Within HSE06, Ba8Au2P2TeSeS2 in Pm is found to have a mean distance from Se to its 6 nearest neighbours of 3.245 Å and a mean distance from Te to its 6 nearest neighbours of 3.529 Å.
GaAl3As3Sb in P3m1 was studied in r2SCAN, where its calculated band gap equals 0.53 eV.
A substitutional Bi impurity at the Te site (Bi$_{\mathrm{Te}}$) (site 1 of 2) in Pt$_{4}$S$_{3}$Se$_{3}$Te$_{2}$ in P1 (1-in-4 replacement) was studied in r2SCAN+D3(BJ), where its density of states within about 0.4 eV of the Fermi level equals 0.313 states/eV per atom.
Within rSCAN, LiZrAu$_{4}$ in F-43m is found to have a density of states within about 0.4 eV of the Fermi level of 0.592 states/eV per atom.
Within r2SCAN-L, AlGaS$_{2}$Se in Cc is found to have an energy of mixing from Ga2S2Se and Al2S2Se in the I41md structure of 1.892 meV/atom.
Within WC, a substitutional Ni impurity at the Pt site (Ni$_{\mathrm{Pt}}$) in Nb$_{6}$PtAg in Pm-3 (1-in-4 replacement) (remark: doubtful: it includes the strain energy of another functional's geometry) is found to have a substitution energy of 1.58 eV.
The (10-11) surface of Ti in P6/mmm (11.4 Å film) was studied in PBEsol, where its density of states within about 0.2 eV of the Fermi level equals 1.421 states/eV per atom.
Within HISS, Lu$_{2}$S$_{2}$Te in Immm is found to have a calculated band gap of 2.87 eV.